HSE06 run on h-BN (P63/mmc), Be on B's site next to N on B's site, at the measured lattice, charge 0, spin 1/2, about Cs symmetry, nucleus: B with 3 N at 1.43 to 1.46 Å, 2.48 Å from the atom with the most spin (remark: in a test radical the isotropic part was over 25% off the all-electron value) finished: isotropic ¹¹B hyperfine coupling constant = -3.94 MHz, ¹¹B anisotropic hyperfine constant b (A∥ = a + 2b) = -1.67 MHz